Q: What does TASK give for interstitial hydrogen near the SiO₂/Si(110) heterointerface (interface 1, 2.2 Å deep in Si, 2 bonded Si neighbours when charged +1, 1 when charged -1) (remark: one site in one model; the same calculation in HSE06 missed its lab check)?
A: The disproportionation energy U_eff for 2 D^q → D^(q+1) + D^(q−1), q = 0 is -0.56 eV.

Q: What does rev-vdW-DF2//r²SCAN+rVV10 give for the reaction Hf* + 4 Cl* + 4 HNMe2(g) → Hf vacancy + Hf(NMe2)4(g) + 4 HCl(g) at a top Hf atom (originally bonded to 4 O and 3 Cl) on Cl-terminated m-HfO₂(1̄11) (9.2 Cl nm⁻²) (periodic surface cell, 1.31 nm² in area) (remark: r2SCAN+rVV10 missed its lab check on which materials etch; includes the strain of a crowded layer; may include a rearrangement of the surface)?
A: The overall energy of reaction per atom etched is 4.51 eV.

Q: What does DFT-HSE06 give for interstitial H near the interface of Al2O3 on As-terminated In0.5Ga0.5As(001) (0.3 Å into the amorphous Al2O3 from interface 2, the lower As-terminated (001) face of In0.5Ga0.5As against Al2O3, bonded to 1 O at charge +1, bonded to 2 Al at charge -1) (remark: one site in one model; its depth differs with its charge)?
A: The net spin magnetic moment in charge state -1 is 0.00 μ_B, the nearest-neighbor distance of the H atom, to Al, charge state -1 is 1.705 Å and the IAO charge on the hydrogen atom (q = -1) is -0.26 e.

Q: What does RPBE give for a single Mo adatom on bare RuAl(110) (remark: the same calculation in r2SCAN+rVV10 missed its lab check on metal adatoms)?
A: The E_ads (vs. isolated atom, negative = bound) is -4.249 eV.

Task: estimate the PBEsol ΔSCF on r²SCAN+rVV10 geometries result for a C atom (bonded to 3 H and C; one of 2 alike) of intact adsorbed acetylacetone (enol) on OH-terminated m-ZrO₂(1̄11) (4.5 bridging OH nm⁻²) (adsorption density 0.75 nm⁻²) (remark: its lab check passed, but had no case like this; at best metastable, as a reacted form is lower; a bond of the surface opens).
Answer: C 1s XPS binding energy referred to the vacuum level of the surface before adsorption and calibrated to a single measured peak 289.74 eV

Task: estimate the DD-PBE0 result for interstitial O in amorphous In-Ga-Zn-O with an In:Ga:Zn atomic ratio of 2:1:2 (at a site where it rests at charge 0 as a peroxide ion, with O bonded to Zn at 1.99 Å, Zn at 2.05 Å, and O bonded to Ga at 2.10 Å, In at 2.24 Å, Zn at 2.25 Å, Fermi level at the conduction band minimum, against ½O2) (remark: a learned potential made the glass; not checked against measurements, and a related check on crystals missed; a single hole may be bound too weakly; one site in one model).
Answer: ΔE_f (charge -1) 0.35 eV

Task: estimate the rev-vdW-DF2 result for the reaction NbH2(Cp)* → NbH(Cp)* + H* on Si-terminated NbSi2(10-12).
Answer: d_TS(Nb-H), breaking bond 2.45 Å, modulus of the imaginary harmonic frequency of the transition structure on a rigid slab 289 cm^-1, Bader charge on the adsorbate in the transition state (net) 0.04 e and ZPE correction to the forward barrier -0.04 eV

Task: estimate the a mean-field microkinetic model on r²SCAN+rVV10//rev-vdW-DF2 (worse than guessing on published processes) result for thermal ALD of NiSi on Ni/Si-terminated NiSi(111) from Ni(dmap)2, then SiH2I2 (doses: 10 Pa for 2 s then 100 Pa for 10 s, with 5 s purges, dmap: 1-dimethylamino-2-propoxide) (remark: this model missed its lab check; the precursor already loosens a ligand as it lands; the model has no sink for the precursor's carbon, so any that stays limits growth; some by-products' volatility is assumed; saturation is unsure, as dense layers rebuild the surface; no growth of NiSi, with solid C favoured; that may be false, as this functional puts deposition too far uphill; not yet steady).
Answer: net per-cycle Ni growth at 200 °C 0.00 atoms/nm² and net per-cycle Si growth at 200 °C 0.0055 atoms/nm²

Q: What does r²SCAN+rVV10//rev-vdW-DF2 give for the cyclic adsorbate cyclo[C(CH₂CH₃)CH₂CH₂CH₂CH] on a Ru(101̄1) slab (remark: the same calculation in rev-vdW-DF2 missed its lab check on binding energies)?
A: The harmonic free energy of adsorption at 10 Pa and 200 °C is -0.74 eV, the harmonic free energy of adsorption at 10 Pa and 300 °C is -0.45 eV and the harmonic free energy of adsorption at 10 Pa and 400 °C is -0.17 eV.

Task: estimate the HSE06 on r²SCAN geometries result for a Zn atom (neighbours O at 1.98, 2.03, 2.08, 2.15 and 2.49 Å; nearest metal Zn at 2.91 Å; 3.92 Å from the defect) at an O vacancy (charge +1; the missing O was bonded to 1 In, 1 Ga and 2 Zn; nearest metals Ga at 1.6 Å, In at 2.1 Å, Zn at 2.2 Å, Zn at 2.9 Å and Zn at 2.9 Å) in a-InGaZnO (In:Ga:Zn = 5:1:6) (remark: not checked against measurements; a learned potential made the glass; it may ionize in a larger cell; the isotropic part lacks core polarization; this form is never the stable one in HSE06).
Answer: a_iso(⁶⁷Zn) 14.3 MHz, principal ⁶⁷Zn HFCC (smallest in magnitude) 13.2 MHz, ⁶⁷Zn hyperfine principal value (intermediate in magnitude) 13.7 MHz and largest-magnitude principal value of the ⁶⁷Zn hyperfine tensor 15.9 MHz

Task: estimate the DD-PBE0 result for N occupying the oxygen site in underdense a-InGaZnO₄ (ρ = 5.53 g cm⁻³) (at an O site with original bond lengths of 1.81 and 1.90 Å (Ga–O) and 2.14 Å (In–O)) (remark: a learned potential made the glass; not checked against measurements, and a related check on crystals missed; one site in one model).
Answer: ΔE for filling V_O with ½N₂ (q = 0 → -1, E_F = E_CBM, negative if favorable) 0.22 eV and ΔE for filling V_O with ½N₂ (q = +2 → -1, E_F = E_CBM, negative if favorable) -0.34 eV

Task: estimate the RPBE at r²SCAN's lattice result for the nitrogen-sulfur pair (N_Si–S_Si) in Si (charge state 0, C_3v symmetry).
Answer: N–Si separation averaged over 3 neighbours of the defect's nitrogen atom (64-site supercell, single-k-point sampling) 1.841 Å and S–Si separation averaged over 3 neighbours of the defect's sulfur atom (64-site supercell, single-k-point sampling) 2.320 Å

Q: What does ωB97M-V/SMD//B3LYP-D4 give for aqueous Si–H hydrolysis on silicon with HF as promoter (cluster model: Si(SiH₃)₃-H) (3 additional explicit water molecules, 1 M etchant, associative mechanism) (remark: this method missed its lab check)?
A: The complexation free energy at 25 °C (reactant complex minus separated reactants) is 30.7 kJ/mol, the ΔG‡(TS1) relative to separated reactants (Si–O formation + 2 H transfers, 25 °C) is 140.7 kJ/mol, the Gibbs free energy change for forming the intermediate adduct from the separated reactants at 25 °C is 132.4 kJ/mol and the G(product complex) − G(separated reactants) at 25 °C is -9.6 kJ/mol.

Task: estimate the PBEsol on r²SCAN geometries result for the anti-phase boundary on the (110) plane in AlAs (F4̄3m, #216) (after a lateral shift from the ideal structure) (remark: not checked against measurements).
Answer: fault energy per unit area 852 mJ/m²

Q: What does transition-state theory on HSE06-D3(BJ)//r²SCAN+rVV10 give for the reaction [C5H7O2]* + RuCpEt(CO)2 → [C5H7O2]Ru(C5H5)Et(CO)* + CO (RuCpEt(CO)2 = dicarbonyl(cyclopentadienyl)(ethyl)ruthenium) at a full inhibitor layer of acetylacetone (enol) (bound by Hacac + NH2* → C5H7O2* + NH3; 3.4 per nm²) on amorphous Si3N4 with 4.3 NH2 and 4.3 NH per nm² (1.16 nm² cell, gas at 10 Pa) (remark: not checked against measurements; an unconfirmed saddle; its edge-sharing tetrahedra may be unusually reactive; one patch of a glass that a learned potential made; the slab has a lower form; with estimated vibrations)?
A: The Arrhenius activation energy of the surface reaction starting from the adsorbed state at 250 °C is 2.38 eV, the log10(k/s⁻¹) from the adsorbed state at 250 °C is -11.6, the log10 of the back-reaction rate constant in s⁻¹ at 250 °C is 6.9 and the log10 of the fraction of impinging molecules that react at 250 °C is -24.3.

Task: estimate the optB88-vdW//rev-vdW-DF2 result for the splitting of adsorbed MoO₂Cl into adsorbed MoOCl and one oxygen adatom on the silicon-terminated (101̄1) plane of hexagonal MoSi₂ (remark: the same calculation in rev-vdW-DF2 missed its lab check; only an estimate, as no saddle converged).
Answer: activation energy (E_a) relative to the adsorbed reactant state 0.66 eV

Task: estimate the r²SCAN+rVV10 result for a shorted capacitor of wurtzite Al0.67Sc0.33N (0001) between Al(111) electrodes (8 cation planes thick, ordered alloy with zigzag chains of the rarer cation, fcc Al strained to fit the film, abrupt single-domain model, with 1/3 O added for each outermost cation at its top interface, polarized away from the top interface, planes counted from the interface that the polarization points away from) (remark: not checked against measurements; an electrode reconstructed).
Answer: mean QTAIM charge of the cations in cation plane 1 2.23 e, mean QTAIM charge of the cations in cation plane 2 2.23 e, mean QTAIM charge of the cations in cation plane 3 2.23 e, mean QTAIM charge of the cations in cation plane 4 2.23 e, mean QTAIM charge of the cations in cation plane 5 2.23 e and mean QTAIM charge of the cations in cation plane 6 2.23 e

Q: What does r²SCAN+rVV10 give for the band of the N-N stretch of NH2 bonded to Hf and N (mixed with the wag of NH2 bonded to Hf and N; one mode per cell) at the reacting site after the step O-HfCl3* + N2H4 → O-HfCl2(NHNH2)* + HCl (earlier: HfCl4 binds at O-H and loses Cl as HCl) on α-cristobalite SiO₂(101) surface with 4.9 single silanol groups per nm² (computational cell 1.6 nm² in area) (remark: not checked against measurements; the product may have lower forms)?
A: The IR intensity per cell with the field normal to the surface is 0.5 km/mol.

Q: What does transition-state theory on r²SCAN+rVV10 give for the reaction EtI → I* + C2H5* (EtI = iodoethane) on amorphous Al₂O₃ with 7.2 OH/nm² (in-plane cell area 1.11 nm², pressure of the gas 10 Pa) (remark: this method missed its lab check on sticking probabilities; one patch of a glass that a learned potential made; other bonds change too; the slab has a lower form; with estimated vibrations)?
A: The log10 of the pre-exponential factor for the reaction from the adsorbed state in s⁻¹ at 250 °C is 12.0 and the log10(k/s⁻¹) from the adsorbed state at 250 °C is 0.0.

Q: What does CCSD(T)//ωB97X-D3(BJ) give for the gas-phase dissociation As(OEt)2 → As(OEt) + OEt (remark: not checked against measurements; a structure keeps a stray imaginary mode)?
A: The BDE(0 K) is 3.06 eV.

Q: What does DFT-HSE06 give for the arsenic-vacancy pair (As_N–v_Ga) in GaN (charge -2, spin 1/2, about Cs symmetry, nucleus: N with 3 Ga at 1.87 to 1.88 Å, 2.77 Å from the atom with the most spin, mean of 3 alike)?
A: The p-projected spin magnetization within the atom's PAW sphere is 0.081 electrons.

Task: estimate the transition-state theory on optB88-vdW//r²SCAN+rVV10 result for bis(ethylbenzene)molybdenum adsorbed on a full inhibitor layer of butanethiol (bound by BuSH → C4H9S* + ½ H2; 5.9 per nm²) on clean (110) surface of molybdenum (1.54 nm² of surface per supercell) (remark: not checked against measurements; a structure isn't fully relaxed; with estimated vibrations).
Answer: log10 of the molecular desorption rate constant in s⁻¹ at 150 °C 12.1

Q: What does transition-state theory on optB88-vdW//r²SCAN+rVV10 give for isopropanol adsorbed on clean (111) surface of copper (0.88 nm² of surface per supercell) (remark: not checked against measurements)?
A: The Arrhenius activation energy of molecular desorption at 250 °C is 0.51 eV, the log10 of the molecular desorption rate constant in s⁻¹ at 150 °C is 10.1, the log10 of the molecular desorption rate constant in s⁻¹ at 250 °C is 11.3, the log10 of the molecular desorption rate constant in s⁻¹ at 350 °C is 12.1 and the log10 of the molecular desorption rate constant in s⁻¹ at 450 °C is 12.6.

Q: What does scalar-relativistic r²SCAN give for an isolated neutral As–Zr atom pair (for the lowest-energy unrestricted determinant found)?
A: The N_α − N_β at R = 0.3 Å is 1, the N_α − N_β at R = 0.35 Å is 1, the N_α − N_β at R = 0.4 Å is 1, the N_α − N_β at R = 0.45 Å is 1, the N_α − N_β at R = 0.5 Å is 1 and the N_α − N_β at R = 0.6 Å is 1.